Calculated properties

1. AcNi2As2(105) [I4/mmm], spin polarization neglected: r²SCAN surface energy 0.85 J/m²